First-principles data

Zr2Al in I4/mmm; DFT (r2SCAN); average volume per atom: 21.1 A^3/atom
Cs2AsBrCl4 in I4mm; r2SCAN+rVV10; average volume per atom: 34.1 A^3/atom
Si4H9Cl5 in P1; r2SCAN+D4; average volume per atom: 18.5 A^3/atom
Eu2BeSi3 in Imm2; DFT (r2SCAN); average volume per atom: 19.7 A^3/atom